{"formula": "As2Se3", "sg": "C2/m, monoclinic", "xc": "r²SCAN+D4", "bulk modulus K [GPa]": 26, "experimental value": "As2Se3 (amorphous): bulk modulus = 14 GPa (adiabatic)"}
{"formula": "Ti2VMn2C2", "sg": "I4/mmm, tetragonal", "xc": "r²SCAN", "bulk modulus K [GPa]": 144}
{"formula": "ZrTi2Mo2N5", "sg": "R-3m, rhombohedral", "xc": "r²SCAN", "bulk modulus K [GPa]": 303}
{"formula": "SnS3", "sg": "P2_1/m, monoclinic", "xc": "r²SCAN+rVV10", "bulk modulus K [GPa]": 28}
{"formula": "Mg2TiNbO5N", "sg": "Pbca, orthorhombic", "xc": "r²SCAN", "bulk modulus K [GPa]": 164}
{"formula": "CrTeI", "sg": "P3m1, trigonal", "xc": "r²SCAN+rVV10", "bulk modulus K [GPa]": 26}
{"formula": "Mo2O5", "sg": "Pmmn", "xc": "r²SCAN+U", "bulk modulus K [GPa]": 111}
{"formula": "Zn2BeWN4", "sg": "I-4, tetragonal", "xc": "r²SCAN", "bulk modulus K [GPa]": 174}
{"formula": "Hf4VC3S2", "sg": "P-3m1", "xc": "GGA-PBEsol", "bulk modulus K [GPa]": 188}
{"formula": "Mn4OsIr2Ga", "sg": "I-4m2, tetragonal", "xc": "r²SCAN", "bulk modulus K [GPa]": 182}
{"formula": "TiMoCo2Ge2", "sg": "P-4m2, tetragonal", "xc": "r²SCAN+rVV10", "bulk modulus K [GPa]": 196}
{"formula": "LaCr2Si2", "sg": "I4/mmm, tetragonal", "xc": "r²SCAN", "bulk modulus K [GPa]": 91}
{"formula": "Co3Rh2Pt", "sg": "P6322", "xc": "r²SCAN", "bulk modulus K [GPa]": 238}
{"formula": "NiCr2GeO6", "sg": "R3, rhombohedral", "xc": "r²SCAN+U", "bulk modulus K [GPa]": 227}
{"formula": "WBeB", "sg": "P-6m2, hexagonal", "xc": "r²SCAN", "bulk modulus K [GPa]": 287}
{"formula": "CuSiO3", "sg": "P-62m", "xc": "r²SCAN+U+rVV10", "bulk modulus K [GPa]": 77}